crystal	theory	remark	decimal logarithm of the compensation charge density in cm⁻³
WS2 doped to 10^18.4 cm⁻³ with niobium and grown at 900 °C with the anion chemical potential a fraction 0 of the way from the anion-poor to the anion-rich limit	HSE06 defect energies in mass action	an upper limit	12